TiNb2S9 (P21/m) by vdW-DF-cx -> E_f -1.0 eV/atom
AgMg2InS4 (Cmmm, No. 65) by HSE06 -> computed direct gap Eg^dir 0.73 eV
Rb2Te2 (Pbam, No. 55) by r²SCAN+rVV10 -> D_calc 4.54 g cm⁻³, ΔE vs. competing phases 27 meV atom⁻¹, E_coh 2.67 eV/atom
AgSe (Pbca, No. 61), (100) facet by r2SCAN -> specific surface energy 0.3 J m⁻²
Ca4HoAl15 (R-3m, No. 166) by r²SCAN, for the best-conducting or the mean polarisation (remark: above a zero of ε1 at 1.08 eV that is too damped to count) -> lowest plasmon energy ħω_p (highest-conductivity or averaged polarization) 14.37 eV
Ni9O10 (P-1, No. 2) by r²SCAN+U -> shear modulus of elasticity 98 GPa, modulus of elasticity 250 GPa
Mg4VO5 (R-3m, No. 166), temperature: 300 by HSE06 -> 4-phonon scattering normalised by total scattering for heat-transporting modes at 300 K (phonon Boltzmann equation, HSE06 hybrid DFT) 10.5 %, phonon mean free path at 50% cumulative lattice thermal conductivity at 300 K (BTE, HSE06) 20.1 nm, increase in lattice thermal conductivity on isotopic purification at 300 K (HSE06) 8.6 %
copper chromium disulfide (CuCrS2) (R3m, No. 160) by r²SCAN+rVV10 -> bulk modulus 105 GPa
YTiN2 (R-3m) by r2SCAN -> shear modulus of elasticity 156 GPa, modulus of elasticity 379 GPa
ordered BeGe0.5Si0.5N2 (P-4m2, No. 115), start: r²SCAN by GW (G0W0@r²SCAN) -> computed band-gap energy 5.3 eV
LiTa8Mo4N16 (P4/mmm, No. 123) by r²SCAN+rVV10 -> V/N 11 Å³ per atom
NH4In4I5 (P-4, No. 81) by r2SCAN -> bulk modulus 12 GPa